PBE run on YScInN3 (space group P-3m1), +3% biaxial strain in the (0001) plane, other dimensions held finished: electron band mass = 0.33 m0
LDA run on TiO₂ (space group Fm3̄m), keeping the HfO₂ lattice finished: mean distance to the closest neighbouring atom = 2.159 Å, mean Ti-site bond distance (CN = 8) = 2.159 Å
LDA run on Li₂HfMoO₆ (space group R3̄) finished: harmonic mean of the directional hole effective masses = 1.702 m0
revPBE run on CdHgCo4O8 (space group F-43m) finished: harmonic mean of the directional hole effective masses = 7.643 m0
PW91 run on Ba₂CuB₂O₆ (space group R3̄m), at a pressure of 12 GPa finished: average DOS within approximately ±0.4 eV of the Fermi level = 0.210 states/eV per atom, spin polarization near the Fermi level = -79.00 %, maximum site-projected spin moment = 0.645 μB
LDA run on CoNiGeSi (space group P4mm), -1.5% biaxial strain in the (100) plane finished: atomic volume = 11.5 Å3/atom
WC run on MnNbP₂ (space group P3̄m1), at a pressure of 3 GPa finished: calculated VBM–CBM gap = 0.00 eV
PBEsol run on CaAl₂ZrO₆ (space group R32), at a pressure of 3 GPa finished: lattice constant a = 5.187 Å, lattice parameter c = 12.44 Å, density = 4.836 g/cc, mean distance to the closest neighbouring atom = 1.924 Å, smallest first-neighbour distance of aluminum = 1.844 Å, maximum distance from Al to its first-shell neighbors = 1.914 Å